Simulation summary

When In₇GaP₅Sb₃ in R3m is calculated with PBEsol (remark: without LO-TO splitting), the ω_max(Γ) is 338 1/cm.
When Fe₇Al in Fm3̄m is calculated with optB86b-vdW, the net magnetic moment μ is 1.9 μB/atom.
When Pb₂Ge₃ in R3m is calculated with PBEsol, the mean atomic volume is 30 Å³ per atom.
When Co₂PtAl₃ in Cmmm is calculated with PBEsol, the θD from elastic constants is 483.3 K.
We ran PBEsol on Ba₂Y₂Sn₂O in I4/mmm and found that its mean atomic volume is 29 Å³ per atom.
We ran MS2 on ScNbBi in I4/mmm and found that its DOS within ~0.2 eV of EF is 0.690 states/eV per atom.
We ran PBEsol on In₅BN₅As in Cm and found that its computed bandgap is 0.0 eV.
We ran MACE-MPA-0 (machine-learned potential) on NiAgCu₃ in Cm and found that its mean atomic volume is 13 Å³ per atom.